Calculated properties

crystal	symmetry	case	functional	remark	result
amorphous SiO2 with 4.1 OH per nm²	-	band of the bend of CH bonded to two C and Ru (mixed with the C-C stretch of CH bonded to two C and Ru; the highest in wavenumber of 4 such; 2 modes per cell) at the reacting site before the step O-H* + O-Ru(C5H5)* → (O)2Ru* + CpH (earlier: RuCp2 binds at O-H and loses Cp as CpH), 1.5 nm² cell	rev-vdW-DF2	not checked against measurements; one small patch, and a learned potential made the glass	infrared intensity (per cell, field normal to the surface) 1.1 km/mol
P in-diffusion at Si-terminated NbSi2(10-12)	-	phosphorus at 1.0 atoms per nm², moving from its lowest energy minimum at depths up to 2.15 Å to its lowest at depths of 2.15 to 4.3 Å	BEEF-vdW on rescaled rev-vdW-DF2 geometries	not checked against measurements; a host atom moved far off its site; metastable, as a structure with a displaced host atom lies over 1 eV lower; the saddle leads to a state with a displaced host atom; not the effective barrier, as the route passes a lower minimum that would trap the atom	energy of the saddle point relative to the starting site (without zero-point energy) 0.23 eV
amorphous In-Ga-Zn oxide (In:Ga:Zn = 1:3:2)	-	12 O atoms (those within 4 Å of the defect) at an O vacancy (charge +2; the missing O was bonded to 3 Ga and 1 Zn; nearest metals Ga at 2.1 Å, Ga at 2.3 Å, Ga at 2.3 Å, Zn at 2.4 Å and Ga at 3.0 Å)	r2SCAN	not checked against measurements; a learned potential made the glass; without the cell's charged background, about 0.2 eV higher per unit of positive charge	mean initial-state O 1s binding-energy shift (relative to the same atoms without the defect) 0.44 eV
2H-AlN	-	Sb_{N} center, total magnetic moment 0 μB for q = 0 and 1 μB for q = -1	r2SCAN + one-dimensional multiphonon theory with HSE06 coupling	one charge would lose its carrier to a band; such values missed their lab check badly, and real capture can be far faster	direct multiphonon capture cross-section at 300 K (electron capture at charge 0) 1.1e-18 cm²
4H-SiC	-	nearest-neighbor F_{C}–Sc_{Si} pair, 4H polytype, charge +1, spin 1/2, on the hexagonal site of C and the quasi-cubic site of Si, about Cs symmetry, nucleus: Si with 3 C at 1.85 to 1.86 Å, with the most spin	PBEsol on HSE06 geometries	the isotropic part lacks core polarization	isotropic ²⁹Si hyperfine coupling a -153 MHz; axial ²⁹Si hyperfine coupling b (A∥ = a + 2b) -52.2 MHz
gaseous O2	-	name: oxygen	binary-encounter-Bethe (BEB) theory on G0W0 levels//ωB97X-D3(BJ)	not checked against measurements	total electron-impact ionization cross section at 200 eV 2.59 Å²; total electron-impact ionization cross section at 500 eV 1.69 Å²; total electron-impact ionization cross section at 1000 eV 1.07 Å²
gaseous ScCl2(SH)	-	name: dichloro(sulfanyl)scandium	binary-encounter-Bethe (BEB) theory on G0W0 levels//ωB97X-D3(BJ)	not checked against measurements	total electron-impact ionization cross section at 12 eV 0.382 Å²; total electron-impact ionization cross section at 15 eV 2.66 Å²; total electron-impact ionization cross section at 20 eV 6.39 Å²; total electron-impact ionization cross section at 30 eV 10.9 Å²; total electron-impact ionization cross section at 50 eV 14.1 Å²; total electron-impact ionization cross section at 70 eV 14.5 Å²
Ga vacancy near the SiO2/Al0.25Ga0.75N interface, polar faces	-	5.8 Å into the Al0.25Ga0.75N from interface 1, the metal face, (0001), of Al0.25Ga0.75N against SiO2, at a site bonded to 4 N, Fermi level at the VBM of Al0.25Ga0.75N, against α-Ga	HSE06	one site in one model; not converged with the cell's size; an unsure charge correction; a hybrid's energy for a metal is a doubtful reference; not checked against measurements	formation energy (charge -2) 10.38 eV; formation energy (charge -3) 12.53 eV
a-Si:H with 10 at.% H (H12Si108 model)	-	reaction Si-Si + H2S → Si-SH + H-Si of one molecule with one Si-Si bond, at one 2.45 Å bond picked for a low product, with the attacked Si bonded to 1 H and 3 Si, and the leaving Si to 4 Si at angles of 109°, 119° and 122° to the bond	r2SCAN+rVV10	barely checked against measurements; a learned potential made the glass; other bonds change too; some cells of the glass have a lower form; probably about 0.2 eV too low, to judge by coupled cluster on molecules	transition-state energy (relative to the free gas and the empty glass) 1.19 eV
RhAl	Pm-3m	I trapped at a vacancy of Al, I adjacent to 8 Rh and 6 Al, including the cost of creating the Al vacancy, relative to gas-phase I2 and pure aluminum	RPBE on rescaled r2SCAN geometries	not checked against measurements	solution energy (without zero-point energy) 6.47 eV; solution energy (with zero-point energy from r2SCAN) 6.48 eV
reaction CH3C(CH2)CH2* → tmm* + H* on Al/Cu-terminated η2-CuAl(001) (axes b < c < a)	-	tmm: trimethylenemethane	rev-vdW-DF2	the barrier may be too low, as DFT didn't follow the whole path	C-H distance in the transition state (breaking bond) 1.80 Å; magnitude of the transition state's imaginary frequency (rigid slab) 469 cm-1; net Bader charge on the adsorbate in the transition state -1.48 e; zero-point correction to the forward barrier -0.19 eV
clean h-La2O3(0001) surface	-	C atom (in C5H7O2; bonded to 3 H and C; one of 2 alike) of reacted acetylacetone (enol) (split into C5H7O2 (on La) and H (on O)), θ = 0.83 nm⁻²	r2SCAN ΔSCF on r2SCAN+rVV10 geometries	not checked against measurements; other products may be lower	initial-state part of the C 1s shift (relative to C bonded to 3 H and C in gaseous Hacac, a mean over 2 such atoms) 0.06 eV
NH2/NH-terminated β-Si3N4(0001) (6.0 NH2 nm⁻², 6.0 NH nm⁻²)	-	band of the wag of NH2 bonded to Hf and Si (the highest in wavenumber of 3 such; one mode per cell) at the reacting site after the step N-HfCl3* + N2H4 → N-HfCl2(NHNH2)* + HCl (earlier: HfCl4 binds at N-H and loses Cl as HCl), 1.5 nm² per periodic cell	PBEsol	not checked against measurements; the product may have lower forms	infrared intensity (per cell, field normal to the surface) 7.1 km/mol
cyclo[CCCCHCH] on O-covered Ru(10-15), θ(O) = 8.9 nm⁻²	-	slab cell with a surface area of 1.35 nm²	rev-vdW-DF2	the layer rearranges into a higher form than its reference, and a lower one may exist; the search may have missed a lower arrangement of the layer	shortest bond from adsorbate C to surface Ru 1.96 Å; longest C-C bond length within the adsorbate 1.48 Å; C-H bond length within the adsorbate 1.09 Å
interstitial N2 in a-InGaZnO with In:Ga:Zn = 2:2:1	-	averaged over sites neighbouring voids	HISS	a learned potential made the glass; not checked against measurements; a lower hop is often missed; one hop doesn't show how mobile it is; the sites that gave a value needn't be typical	lowest single-hop barrier (charge 0, N2 moves to another place) 1.31 eV
unbroken Si–Si bond near the interface of SiO2 with relaxed Si0.75Ge0.25(001)	-	0.5 Å into the Si0.75Ge0.25 from interface 1, at a site bonded to 1 Ge + 1 O + 2 Si, Fermi level at the VBM of Si0.75Ge0.25	HSE06	one site in one model; not checked against measurements	formation energy from the neutral site as built (charge 0) 0.00 eV